Simulation summary

HSE06@PBE gives Li2O3Si (Cmc21) (+3.6% uniaxial deformation along [010]) a calculated Eg (direct) of 7.287 eV.
vdW-DF2 predicts that Sr3Pb2O7 (I4/mmm) has an effective mass of electrons of 0.29 m_0.
DFT-PBEsol predicts that CoIrO8Sb2 (P-1) (biaxial ε∥ = -0.75%, (010) plane) has a calculated electronic band gap of 0.00 eV.
r²SCAN+D3(BJ) predicts that AgBr12Sb2 (P-1) (under biaxial strain of +2.4% in the (001) plane, other dimensions fixed) has an average nearest-neighbour interatomic distance of 2.568 angstrom, a distance from bromine to the closest atom in its first coordination shell of 2.512 angstrom and a maximum first-shell Br–neighbour separation r_max of 2.770 angstrom.
WC predicts that Ba6ScPbO2 (I4/mmm) has a density of states N(E) averaged over approximately EF ± 0.4 eV of 1.082 states/eV per atom.
DFT-PBEsol gives FeGeMn (Pmmn) a net magnetic moment μ of 1.58 Bohr magnetons per atom.
PET-OMAD-S (machine-learned potential) gives ordered Sn0.5Si2.5N4 (I-4) a B0 of 231 GPa.
DFT-r2SCAN gives Al4GeMn4Si3 (I4mm) (FM spin arrangement) a calculated electronic band gap of 0.00 eV.
TASK gives ordered Cd0.5Zn0.5Te (P-4m2) (+3% uniaxial deformation along [110]) an effective mass of electrons of 0.14 m_0.
DFT-r2SCAN gives InCu2SnBi (C2/m) (on the lattice of InAu2SnBi) a density of states N(E) averaged over approximately EF ± 0.2 eV of 0.394 states/eV per atom.
HSE06+D3 gives C4H5F3O3 (P-1) a calculated electronic band gap of 6.88 eV.
DFT-PBEsol predicts that Ga3In3PSb5 (Pmm2) has a heat of formation of 0.02 eV per atom.
TASK predicts that HgSe3Sn2 (I4/mmm) has a calculated electronic band gap of 0.00 eV.
PBEsol+D3 gives Al2MgO6Sn (P-3m1) (at 3 GPa) a mean atomic volume of 10.6 Å3/atom.
r²SCAN+D3(BJ) predicts that SSb (C2/m) has a density of states N(E) averaged over approximately EF ± 0.2 eV of 0.092 states/eV per atom.
DFT-PBEsol gives Al3FeMn2 (P4/mmm) (biaxial ε∥ = +2%, (001) plane) an a-axis lattice constant of 2.901 angstrom, a unit cell dimension c of 8.807 angstrom, a ρ of 5.527 g cm⁻³, an average nearest-neighbour interatomic distance of 2.500 angstrom, a distance from aluminum to the closest atom in its first coordination shell of 2.454 angstrom and a maximum first-shell Al–neighbour separation r_max of 3.057 angstrom.